compound & symmetry & case & functional & remark & result \\
\hline
gaseous NiCl2(SMe2)⁻ & - & anion of: dichloro(dimethyl sulfide)nickel & ωB97M-V//ωB97X-D3(BJ) & - & ground-state multiplicity 2 \\
rutile TiO$_{2}$ supercell (8 formula units) with 1 Al substituting for Ti and 1 F for O & - & most energetically favorable configuration examined, (001) film with 0% biaxial misfit strain, symmetry Cm, ideal rutile parent-cell axes a ≤ b, constant-strain monodomain response at 0 K & DFT (PBEsol) & the same calculation in r2SCAN+rVV10 missed its lab check; the cell is polar, so this may be a frozen ferroelectric's response; undoped rutile TiO2 comes out much too soft & lowest principal static k-value 81.1; middle principal value of the diagonalised static permittivity tensor 83.5; largest principal static dielectric constant 172 \\
N$_{2}$ adsorption complex on clean Ti(0001) & - & molecular adsorption, coverage 0.84 nm⁻² & RPBE & the same calculation in r2SCAN+rVV10 missed its lab check; the slab's magnetism is unchecked & E$_{ad}$ (negative values indicate attraction to the surface) -2.96 eV \\
bare (110)-oriented tungsten surface & - & ordered monolayer of the carboxylic acid C12H24O3 (R-COOH → RCOO* + ½ H2, R = 11-hydroxyundecyl), surface density 4.72 molecules per nm², 1 in each cell & rev-vdW-DF2 & this kind of calculation missed its lab check; such tilts were far too large & chain tilt with respect to the substrate normal 34 deg \\
CTa & No. 225 & vacancy-assisted Zn migration, replacing carbon, with a carbon-site vacancy as its partner & RPBE on r2SCAN geometries & not checked against measurements; activation energies built on it missed their lab check & barrier to long-range 3D migration 2.91 eV; highest transition-state energy among the impurity hops, referenced to the ground-state impurity–vacancy complex 2.91 eV \\
gas-phase ion-pair dissociation e⁻ + TaOCl$_{3}$ → TaOCl$_{2}$⁺ + Cl⁻ + e⁻ & - & - & B2GP-PLYP-D3(BJ)//ωB97X-D3(BJ) & not checked against measurements & thermodynamic energy threshold E$_{thr}$ at 0 K 10.01 eV \\
amorphous SiO$_{2}$ slab terminated with OH at an areal density of 4.1 nm⁻² & - & etch step (*O)2SiF2 + CF2(g) → (*O)SiF2-CF2-*O (CF2 inserting into the Si-O back bond; once the site has reacted with 1 HF), starting coordination of one Si at the site: 2 F at 1.57, 1.58 Å + 2 O at 1.59, 1.61 Å, scissile bond 1.61 Å, A$_{cell}$ = 1.45 nm² & transition-state theory on rev-vdW-DF2//r2SCAN+rVV10 & r2SCAN+rVV10 missed its lab check on barriers; one patch of a glass that a learned potential made; one site of one small amorphous model; the surface is metastable, as it has a lower form & log base 10 of the number of barrier crossings per second per open site from the gas at 25 °C and 1 Torr -4.0; log base 10 of the number of barrier crossings per second per open site from the gas at 250 °C and 1 Torr -1.9; log base 10 of the number of barrier crossings per second per open site from the gas at 600 °C and 1 Torr -0.7; log₁₀ of the surface reaction rate constant k (s⁻¹) from the adsorbed state at 25 °C 2.0; log₁₀ of the surface reaction rate constant k (s⁻¹) from the adsorbed state at 250 °C 6.0; log₁₀ of the surface reaction rate constant k (s⁻¹) from the adsorbed state at 600 °C 8.1 \\
amorphous In-Ga-O with In:Ga = 1:1 & - & O atom (bonded to 1 In and 2 Ga; 3.42 Å from the defect) at interstitial H (charge -1; as a hydroxyl; nearest metals Ga at 2.5 Å, In at 2.7 Å, Ga at 2.8 Å, In at 3.1 Å and Ga at 3.3 Å) & r2SCAN meta-GGA & such values missed their lab check; a learned potential made the glass; it may ionize in a larger cell; metals trap two of the electrons, and in HSE06 such forms are almost never as stable as charge +1; includes a lasting rearrangement of the glass & ¹⁷O NMR quadrupolar coupling parameter C_Q 5.69 MHz; η (EFG) 0.37 \\
amorphous In-Ga-O with In:Ga = 3:1 & - & O atom (bonded to 4 In; 3.97 Å from the defect) at interstitial H (charge -1; as a hydroxyl; nearest metals Ga at 2.5 Å, In at 2.6 Å, In at 2.9 Å, Ga at 3.0 Å and In at 3.1 Å) & r2SCAN meta-GGA & not checked against measurements; a learned potential made the glass; metals trap two of the electrons, and in HSE06 such forms are almost never as stable as charge +1; without the cell's charged background, about 0.2 eV higher per unit of positive charge; with the core hole its sign may differ & O 1s XPS binding energy shift (initial-state approximation) referenced to the mean of all O sites in the defect-free film -0.15 eV; initial-state O 1s core-level binding energy shift relative to the same atom in the defect-free structure 0.04 eV \\
gas-phase dissociation Ir(C5Me5) → Ir + C5Me5 & - & - & PBE0-D3(BJ)//ωB97X-D3(BJ) & not checked against measurements; includes a large, rough spin-orbit shift; a ground state's spin is unsure & bond strength (BDE, 0 K) 3.01 eV \\
ordered Hf$_{0.5}$Zr$_{0.5}$O$_{2}$ & No. 7 & Ti substitutional on Hf (Ti$_\text{Hf}$), polar orthorhombic phase, Hf and Zr in alternate (001) planes, charge -2, spin 1, about C1 symmetry, nucleus: Zr with 7 O at 2.05 to 2.34 Å, 3.38 Å from the atom with the most spin & r2SCAN on HSE06 geometries & hardly checked against measurements for such a metal; the isotropic part lacks core polarization; in a test radical the isotropic part was over 25% off the all-electron value & ⁹¹Zr dipolar hyperfine term T (A∥ = a$_{iso}$ + 2T) -0.32 MHz \\
reaction RuO(PhEt)* → RuO* + PhEt* on Ru(10-15) & - & PhEt: ethylbenzene & optB88-vdW//rev-vdW-DF2 & the same calculation in rev-vdW-DF2 missed its lab check; the barrier may be too low, as DFT didn't follow the whole path & E$_{a}$ from the adsorbed reactant 0.28 eV \\
OH-covered m-HfO$_{2}$(-111) (terminal hydroxyls: 2.3 nm⁻², bridging hydroxyls: 2.3 nm⁻²) & - & tetrakis(dimethylamido)hafnium adsorbed, slab cell with a surface area of 1.31 nm² & transition-state theory on HSE06-D3(BJ)//r2SCAN+rVV10 & not checked against measurements & Arrhenius parameter E$_{a}$ of molecular desorption at 250 °C 2.98 eV; base-10 logarithm of the rate constant for desorption of the intact molecule in s⁻¹ at 150 °C -10.2; base-10 logarithm of the rate constant for desorption of the intact molecule in s⁻¹ at 250 °C -3.4; base-10 logarithm of the rate constant for desorption of the intact molecule in s⁻¹ at 350 °C 1.2; base-10 logarithm of the rate constant for desorption of the intact molecule in s⁻¹ at 450 °C 4.5 \\
gaseous SnMe2(NHtBu) & - & name: (tert-butylamido)dimethyltin & ωB97M-V//ωB97X-D3(BJ) & not checked against measurements & adiabatic ionization energy 5.96 eV \\
Pt & No. 225 & interstitial C diffusion & r2SCAN+rVV10 + harmonic transition-state theory on rescaled r2SCAN geometries and vibrations & the same calculation in r2SCAN missed its lab check on diffusivities; run without spin, though r2SCAN would give the crystal moments & log10 of the diffusion coefficient in m²/s at 100 °C -21.7; log10 of the diffusion coefficient in m²/s at 400 °C -14.8; log10 of the diffusion coefficient in m²/s at 800 °C -11.6; activation energy for diffusion from the Arrhenius slope at 400 °C 1.15 eV; base-10 logarithm of the Arrhenius prefactor for diffusion in m²/s at 400 °C -6.2 \\
gaseous Sn(allyl)2 & - & name: bis(allyl)tin & binary-encounter-Bethe (BEB) theory on Hartree-Fock orbitals with an ωB97M-V threshold & not checked against measurements & total electron-impact ionization cross section at 8 eV 0.0988 Å²; total electron-impact ionization cross section at 10 eV 1.10 Å²; total electron-impact ionization cross section at 12 eV 2.50 Å²; total electron-impact ionization cross section at 15 eV 4.70 Å²; total electron-impact ionization cross section at 20 eV 8.80 Å²; total electron-impact ionization cross section at 30 eV 14.6 Å² \\
atomic B adsorbed on Al/Ni-terminated NiAl(110) & - & - & RPBE//rev-vdW-DF2 & the same calculation in rev-vdW-DF2 missed its lab check & energy of formation from BH$_{3}$(g) and H$_{2}$(g) -0.07 eV \\
gas-phase reaction Bi(tBu)Cl2 → BiCl2 + tBu & - & - & a collision-limit estimate on r2SCAN-D4//PBE0-D3(BJ) & not checked against measurements & log₁₀ of the upper-bound high-pressure-limit rate coefficient in s⁻¹ at 200 °C 2.0; log₁₀ of the upper-bound high-pressure-limit rate coefficient in s⁻¹ at 300 °C 5.1; log₁₀ of the upper-bound high-pressure-limit rate coefficient in s⁻¹ at 400 °C 7.3 \\
zb-Al$_{0.75}$Sc$_{0.25}$N:O (6.25% of anion sites) with compensating cation vacancies (2.08% of cation sites) & - & unstressed, disorder represented by a single Al$_{35}$Sc$_{12}$N$_{45}$O$_{3}$ quasirandom cell & r2SCAN meta-GGA & not checked against measurements & energy relative to the wurtzite-type (B4) structure 115.0 meV per formula unit \\
amorphous Ga-Zn-O with Ga:Zn = 5:1 & - & Ga atom (bonded to 5 O; 3.87 Å from the defect) at an O vacancy holding one H (charge +1; as H on metal; the missing O was bonded to 2 Ga and 1 Zn; nearest metals Ga at 1.9 Å, Ga at 2.0 Å, Ga at 3.2 Å, Ga at 3.3 Å and Zn at 3.5 Å) & r2SCAN meta-GGA & such values missed their lab check; a learned potential made the glass & ⁷¹Ga C_Q 7.7 MHz; η (EFG) 0.87 \\
reaction Ir(MeCp)(chd)* → Ir(chd)* + (MeCp)* on Ir(111) precovered with 1.2 (MeCp) per nm² & - & 1.61 nm² cell, chd: 1,3-cyclohexadiene & harmonic transition-state theory on optB88-vdW//rev-vdW-DF2 & the same calculation in rev-vdW-DF2 missed its lab check on clean surfaces' barriers; the path may rise further; any barrier to entering the layer is left out; only an estimate, as no saddle converged; may be too fast, as any rise to the separated fragments isn't counted & log10 of the reactive sticking probability at 300 °C, assuming no blocking by the layer -6.2 \\
hydrogenated amorphous carbon (a-C:H) with 36% H (modelled as C96H54) & - & reaction C=C + HF → C(F)-CH of one molecule with one C=C bond, at one 1.37 Å bond picked for a low product, with the attacked C bonded to 1 H and 2 C, and the double bond's other C to 3 C at angles of 108° and 127° to the bond, with the molecule beside it, before it reacts & r2SCAN+rVV10 & the glass is a bond-switching model & distance from the attacked C to the double bond's other C 1.37 Å; C–F distance (attacked atom to the molecule's F) 3.47 angstrom; separation between the incoming molecule's F and the transferred H 0.95 angstrom; distance from the double bond's other C to the transferred H 5.17 Å \\
non-crystalline Hf$_{2}$Si$_{2}$O$_{5}$N$_{2}$ & - & reaction Hf-O + H2O → Hf-OH + H-O of one molecule with one Hf-O bond, one bond selected for low E$_{product}$, r = 1.96 Å, θ(Hf–O–Hf) = 147°, nearest neighbors of attacked Hf: 6 O, of leaving O: 2 Hf & PBE0-D3(BJ) on r2SCAN+rVV10 geometries & a learned potential made the glass; the attacked bond doesn't fully break & calculated Γ-point band gap of the cell at the transition state 4.95 eV; calculated Γ-point band gap of the product supercell 5.03 eV \\
Al & No. 225 & decohesion at a (111) layer of hafnium atoms substituting for aluminum, 1 Hf per 4 primitive in-plane unit cells (planar density 3.63 × 10¹⁴ cm⁻²), electrically neutral cell, fracture plane between layers initially 2.30 Å apart & RPBE on rescaled r2SCAN geometries & not checked against measurements & Griffith work of fracture after relaxation (both fracture surfaces together) 1.694 J/m^2 \\
a-In–Ga–Zn–O with cation ratio In:Ga:Zn = 1:1:2 & - & O atom (bonded to 2 In, 1 Ga and 1 Zn; 3.90 Å from the defect) at interstitial H (charge +1; as a hydroxyl; nearest metals Ga at 2.4 Å, Ga at 2.6 Å, In at 2.8 Å, Zn at 3.1 Å and In at 3.3 Å) & LAK on r2SCAN geometries & such values missed their lab check; a learned potential made the glass & ¹⁷O NMR quadrupolar coupling parameter C_Q -3.58 MHz \\
amorphous Al2SiO5 & - & one Ar atom, at one cell's lowest site, centred 2.45 Å from the nearest atom of the undisturbed glass, closest contact Ar to O 2.71 Å & rev-vdW-DF2 on r2SCAN+rVV10 geometries & not checked against measurements; a learned potential made the glass & solution energy E$_{sol}$ (gas-phase reference, negative = bound) 0.80 eV \\
the gas-phase addition MoO2Cl2 + HI → MoO(OH)Cl2I & - & - & PW6B95-D3(BJ)//ωB97X-D3(BJ) & not checked against measurements & ΔH of reaction at 298 K -2.5 kJ/mol \\
polar Pca2₁ phase of Hf$_{0.5}$Zr$_{0.5}$O$_{2}$ with 6.25 cat.% Ti & - & (111) thin film under +2% biaxial strain, one quasirandom Hf$_{15}$Zr$_{15}$Ti$_{2}$O$_{64}$ supercell & r2SCAN+rVV10 & - & average Bader charge per Ti atom 2.36 e; average Bader charge per Hf atom 2.73 e; average Bader charge per Zr atom 2.69 e; average Bader charge per O atom -1.35 e \\
AuLa$_{2}$OP$_{2}$ & No. 12 & r2SCAN-relaxed structure, b < c < a & r2SCAN meta-GGA & its Fermi surface is small, so slight doping could change this greatly; it has a gap, or nearly one, in some functional, so may be no metal & ρλ (constant λ, from direction-averaged σ) 609 ×10⁻¹⁶ Ω m² \\
bare (110)-oriented surface of rutile-structured SnO$_{2}$ & - & O atom (in ClMoO2; bonded to Mo) of the adsorbed product of the step MoO2Cl2 → MoO2Cl* + Cl*, surface concentration Γ = 0.78 nm⁻² & HSE06 ΔSCF on r2SCAN+rVV10 geometries & not checked against measurements; the product may have lower forms; less sure, as electrons probably drifted into a level that the hole pulls down & O 1s binding energy shift relative to O bonded to Mo in gas-phase MoO$_{2}$Cl$_{2}$ -0.67 eV \\
4H-CSi & - & Na interstitial (Na$_\text{i}$), polytype 4H, defect charge +1, defect conc. 1E20/cm3, temp. 300 K, RTA, excl. free-carrier scattering & r2SCAN + T-matrix and Boltzmann transport & this method missed its lab check on dopants that give free carriers; the defect's scattering is probably a little low & cut-off frequency below which phonon modes account for 50% of the lattice heat conduction 3.9 THz; mean free path below which phonons carry 50% of the heat 980 nm \\
nitrogen incorporated in place of oxygen in an amorphous oxide of In, Ga and Zn in the atomic ratio 3:2:1 & - & O site, original bond lengths 1.82 Å (Ga), 1.88 Å (Zn), 2.14 Å (In) & DD-PBE0 & a learned potential made the glass; not checked against measurements, and a related check on crystals missed; a single hole may be bound too weakly; one site in one model & charge-state transition level (0/1+) under the CBM 0.29 eV; charge-state transition level (1-/0) under the CBM 0.38 eV; charge-state transition level (0/1+) referenced to the VBM 2.99 eV; charge-state transition level (1-/0) referenced to the VBM 2.90 eV \\